{"formula": "β-ZrF4 (-111) facet", "case": "reaction ZrI3* + F* + HI(g) → ZrI4* + HF(g) at a top Zr atom (originally bonded to 6 F), surface area of 1.80 nm² per cell", "xc": "HSE06-D3(BJ)//r2SCAN+rVV10", "remark": "not checked against measurements", "reaction energy of the ligand's uptake [eV]": 0.94}
{"formula": "α-AlF3(11-20) surface", "case": "reaction Al(NMe2)2* + F* + Ga(NMe2)3(g) → Al(NMe2)3* + GaF(NMe2)2(g) at a top Al atom (originally bonded to 5 F), surface area of 1.39 nm² per cell", "xc": "RPBE//r2SCAN+rVV10", "remark": "not checked against measurements; a state may be metastable", "reaction energy of the ligand's uptake [eV]": 1.50}
{"formula": "SnF4 surface with (001) orientation", "case": "reaction Sn(C2H5)* + F* + Zn(C2H5)2(g) → Sn(C2H5)2* + ZnF(C2H5)(g) at a top Sn atom (originally bonded to 6 F), surface area of 1.65 nm² per cell", "xc": "ωB97M-V//r2SCAN+rVV10", "remark": "not checked against measurements; a state may be metastable", "reaction energy of the ligand's uptake [eV]": 0.60}
{"formula": "fluorinated anatase TiO2(101) surface bearing 10.3 F per nm²", "case": "reaction Ti(NH3)* + NH3(g) → Ti(NH3)2* at a top Ti atom (originally bonded to 4 O and 2 F), surface area of 1.16 nm² per cell", "xc": "ωB97M-V//r2SCAN+rVV10", "remark": "not checked against measurements; a state may be metastable", "reaction energy of the ligand's uptake [eV]": -0.71}
{"formula": "HfF4 surface with (-111) orientation", "case": "reaction Hf(C2H5)2* + F* + Zn(C2H5)2(g) → Hf(C2H5)3* + ZnF(C2H5)(g) at a top Hf atom (originally bonded to 6 F), surface area of 1.78 nm² per cell", "xc": "RPBE//r2SCAN+rVV10", "remark": "not checked against measurements", "reaction energy of the ligand's uptake [eV]": 1.83}
{"formula": "CuCl2 surface with (001) orientation", "case": "reaction Cu* + Cl* + CH3SH(g) → Cu(SCH3)* + HCl(g) at a top Cu atom (originally bonded to 4 Cl), surface area of 1.67 nm² per cell", "xc": "RPBE//r2SCAN+rVV10", "remark": "not checked against measurements; a lower magnetic state may exist; its electronic state is in doubt", "reaction energy of the ligand's uptake [eV]": -0.06}
{"formula": "amorphous SiO2 with 1.4 free OH groups per square nanometre", "case": "reaction Si(HCOO)2* + HCOOH(g) → Si(HCOO)3* + H* (on O) at a top Si atom (originally bonded to 4 O), surface area of 1.45 nm² per cell", "xc": "r2SCAN+rVV10", "remark": "not checked against measurements; a state is an ion pair, not a neutral adsorbed molecule; a state may be metastable; another Si also takes a fifth neighbour, which the equation doesn't show; one patch of a glass that a learned potential made; the site is in a strained three-membered ring; the surface is metastable, as it has a lower form", "reaction energy of the ligand's uptake [eV]": -0.52}
{"formula": "clean CoO(100)", "case": "reaction Co* + Hacnac(g) → Co(acnac)* + H* (on O) (acnac = 4-iminopent-2-en-2-olate) at a top Co atom (originally bonded to 5 O), surface area of 1.42 nm² per cell", "xc": "HSE06-D3(BJ)//r2SCAN+rVV10", "remark": "not checked against measurements; another spin state is close in energy", "reaction energy of the ligand's uptake [eV]": -1.17}
{"formula": "MgF2(110)", "case": "reaction Mg(SCH3)* + F* + CH3SH(g) → Mg(SCH3)2* + HF(g) at a top Mg atom (originally bonded to 5 F), 1.58 nm² cell", "xc": "RPBE//r2SCAN+rVV10", "remark": "not checked against measurements; a state may be metastable", "reaction energy of the ligand's uptake [eV]": 1.98}
{"formula": "GaF3(01-12) at its sixfold site", "case": "reaction Ga(acac)2* + F* + Sn(acac)2(g) → Ga(acac)3* + SnF(acac)(g) at a top Ga atom (originally bonded to 6 F), 2.01 nm² cell", "xc": "RPBE//r2SCAN+rVV10", "remark": "not checked against measurements; a state may be metastable", "reaction energy of the ligand's uptake [eV]": 1.05}
{"formula": "FeCl2(10-14)", "case": "reaction FeI* + Cl* + HI(g) → FeI2* + HCl(g) at a top Fe atom (originally bonded to 5 Cl), 1.50 nm² cell", "xc": "HSE06-D3(BJ)//r2SCAN+rVV10", "remark": "not checked against measurements", "reaction energy of the ligand's uptake [eV]": -0.18}
{"formula": "fivefold site of ScF3(100)", "case": "reaction Sc(OiPr)* + F* + iPrOH(g) → Sc(OiPr)2* + HF(g) at a top Sc atom (originally bonded to 5 F), surface area of 1.62 nm² per cell", "xc": "r2SCAN+rVV10", "remark": "not checked against measurements; a state may be metastable; includes a rearrangement of the surface", "reaction energy of the ligand's uptake [eV]": 0.44}
{"formula": "MgCl2 surface with (10-14) orientation", "case": "reaction Mg* + dmpe(g) → Mg(dmpe)* (dmpe = 1,2-bis(dimethylphosphino)ethane) at a top Mg atom (originally bonded to 5 Cl), surface area of 1.56 nm² per cell", "xc": "rev-vdW-DF2//r2SCAN+rVV10", "remark": "not checked against measurements", "reaction energy of the ligand's uptake [eV]": -1.68}
{"formula": "F-terminated α-Al2O3(0001) (10.2 F/nm²)", "case": "reaction Al(CH3COO)2* + F* + CH3COOH(g) → Al(CH3COO)3* + HF(g) at a top Al atom (originally bonded to 3 F and 3 O), 1.37 nm² cell of a rebuilt version of the surface", "xc": "RPBE//r2SCAN+rVV10", "remark": "not checked against measurements; the surface has many rebuilt forms, and lower ones may exist", "reaction energy of the ligand's uptake [eV]": 0.78}
{"formula": "LaCl3(10-10)", "case": "reaction La(NMe2)2* + Cl* + HNMe2(g) → La(NMe2)3* + HCl(g) at a top La atom (originally bonded to 8 Cl), 1.96 nm² cell", "xc": "r2SCAN+rVV10", "remark": "not checked against measurements; a state may be metastable", "reaction energy of the ligand's uptake [eV]": 1.96}
{"formula": "BaF2 surface with (111) orientation", "case": "reaction Ba(CH3)* + F* + Al(CH3)3(g) → Ba(CH3)2* + AlF(CH3)2(g) at a top Ba atom (originally bonded to 7 F), surface area of 1.48 nm² per cell", "xc": "HSE06-D3(BJ)//r2SCAN+rVV10", "remark": "not checked against measurements", "reaction energy of the ligand's uptake [eV]": 1.00}